B2 RuAl (Pm-3m), Cr on Ru's site by r2SCAN (remark: not checked against measurements) -> triply degenerate eigenvalue of the elastic dipole tensor (> 0 for dilatation of the crystal) 2.6 eV
MgO (Fm-3m), Ga on Mg's site, in its lowest form at each charge by HSE06 (remark: not checked against measurements) -> diagonal component of the isotropic elastic dipole tensor, P11 = P22 = P33 (charge state -1, EF at VBM, positive for lattice expansion) 15.3 eV
L12 scandium trialuminide, scandium-site tungsten (W_{Sc}) by r2SCAN (remark: not checked against measurements) -> triply degenerate eigenvalue of the elastic dipole tensor (> 0 for dilatation of the crystal) -6.6 eV
zinc-blende Si0.5Ge0.5, silicon-site chromium (Cr_{Si}), an ordered alloy, in its lowest form at each charge by DD-r²SCAN (remark: not checked against measurements) -> triply degenerate eigenvalue of the elastic dipole tensor (q = 0, > 0 for dilatation of the crystal) 2.6 eV
diamond (carbon), substitutional silver atom (Ag_{C}), in its lowest form at each charge by r2SCAN -> triply degenerate eigenvalue of the elastic dipole tensor (q = 0, > 0 for dilatation of the crystal) 39.7 eV
silicon, substitutional selenium atom (Se_{Si}), in its lowest form at each charge by r2SCAN -> diagonal component of the isotropic elastic dipole tensor, P11 = P22 = P33 (charge state +2, EF at VBM, positive for lattice expansion) 3.6 eV
copper, oxygen at an interstitial site (O_{i}), in the lowest form on its migration path by PBEsol (remark: this method missed its lab check) -> triply degenerate eigenvalue of the elastic dipole tensor (> 0 for dilatation of the crystal) 11.4 eV
rhodium, substitutional phosphorus atom (P_{Rh}) by RPBE (remark: the same calculation in PBEsol missed its lab check) -> triply degenerate eigenvalue of the elastic dipole tensor (> 0 for dilatation of the crystal) -2.9 eV
silver, substitutional zinc atom (Zn_{Ag}) by RPBE (remark: the same calculation in PBEsol missed its lab check) -> triply degenerate eigenvalue of the elastic dipole tensor (> 0 for dilatation of the crystal) -1.5 eV
titanium nitride, titanium-site hafnium (Hf_{Ti}) by RPBE (remark: not checked against measurements) -> triply degenerate eigenvalue of the elastic dipole tensor (> 0 for dilatation of the crystal) 8.7 eV
gallium phosphide, gallium self-interstitial (Ga_{i}), in its lowest form at each charge by DD-r²SCAN (remark: not checked against measurements) -> diagonal component of the isotropic elastic dipole tensor, P11 = P22 = P33 (charge state +1, EF at VBM, positive for lattice expansion) 10.7 eV
rock-salt titanium carbide, titanium-site cobalt (Co_{Ti}) by PBEsol (remark: not checked against measurements) -> triply degenerate eigenvalue of the elastic dipole tensor (> 0 for dilatation of the crystal) -6.3 eV
diamond-cubic Ge (Fd-3m), Zn on Ge's site, in its lowest form at each charge by DD-r²SCAN -> diagonal component of the isotropic elastic dipole tensor, P11 = P22 = P33 (charge state -2, EF at VBM, positive for lattice expansion) 0.9 eV
NiSi2 (Fm-3m), Al on Ni's site by PBEsol (remark: not checked against measurements) -> triply degenerate eigenvalue of the elastic dipole tensor (> 0 for dilatation of the crystal) 12.6 eV